RPBE//r²SCAN+rVV10 gives the reaction O(surface) + F2(g) → 2 F(surface) + 1/2 O2(g) on (0001) face of α-quartz (SiO2), originally adsorbate-free and capped by Si-O-Si bridges, with 4.9 × 10¹⁴ O atoms/cm² each replaced by 2 F (1.44 nm² cell) (remark: not checked against measurements; a rebuilt layer, which a real surface needn't reach) a mean reaction energy between zero coverage and this coverage of -4.50 eV.